Q: What does HSE06 give for SrRuFeB2 (I-4m2)?
A: The max. atomic spin moment m_s is 2.164 Bohr magnetons.

Task: estimate the PBEsol result for K2NaCuF6 (Fm-3m).
Answer: max. atomic spin moment m_s 1.131 Bohr magnetons

Task: estimate the rVV10 result for MoVTe4 (P-6m2).
Answer: max. atomic spin moment m_s 1.042 Bohr magnetons

Task: estimate the HSE06 result for NiRhF6 (R-3) (-2.4% equibiaxial strain in (0001)).
Answer: max. atomic spin moment m_s 1.787 Bohr magnetons

Task: estimate the HSE06 result for CaVZnF6 (P312) (+2.4% equibiaxial strain in (0001)).
Answer: max. atomic spin moment m_s 2.459 Bohr magnetons, E(ε) − E(0) 4.791 meV per atom and mean biaxial stress (tension positive) 2.398 GPa

Q: What does PBEsol+U give for nickel metavanadate (C2/m)?
A: The max. atomic spin moment m_s is 1.775 Bohr magnetons.

Task: estimate the r2SCAN+SOC result for Li3GdAs2 (P-3m1).
Answer: max. atomic spin moment m_s 6.785 Bohr magnetons and max. abs. orbital moment on a single atom 0.001 Bohr magnetons

Q: What does HSE06 give for CaMnCr4Se8 (F-43m) (+1% uniaxial strain along [111])?
A: The max. atomic spin moment m_s is 4.561 Bohr magnetons, the E(ε) − E(0) is 0.520 meV per atom and the uniaxial normal stress (compression negative) is 0.729 GPa.

When unstrained MnTe (NiAs type, P63/mmc) is measured, the ordered moment is 5 μB (for Mn).
Q: What does LMBJ give for MnTe (Cmc21) (+2.4% uniaxial strain along [100], other dimensions held)?
A: The max. atomic spin moment m_s is 4.092 Bohr magnetons.

Q: What does HSE06 give for GdSiO (C2/m) (-2% uniaxial strain along [11-20])?
A: The max. atomic spin moment m_s is 6.929 Bohr magnetons, the E(ε) − E(0) is 3.910 meV per atom and the uniaxial normal stress (compression negative) is -3.529 GPa.

Q: What does PBEsol give for NiSnF6 (R-3) (at 2.5 GPa)?
A: The max. atomic spin moment m_s is 1.683 Bohr magnetons.

Q: What does r2SCAN+rVV10 give for Cd5NiO6 (C2/m)?
A: The max. atomic spin moment m_s is 1.669 Bohr magnetons.